With rev-vdW-DF2, we obtain for the reaction Ru(CH2CHCHCH2)(PhEt)* → Ru(CH2CHCHCH)(PhEt)* + H* on Ru(0001) precovered with 10.1 H per nm² (1.59 nm² cell, PhEt: ethylbenzene) (remark: the barrier may be far too high, as the path may not begin at the reactant's lowest pose; the search may have missed a lower arrangement of the layer) a C-H distance in the transition state (breaking bond) of 1.58 Å, a magnitude of the transition state's imaginary frequency (rigid slab) of 759 cm-1, a net Bader charge on the adsorbate in the transition state of -0.41 e and a zero-point correction to the forward barrier of -0.19 eV.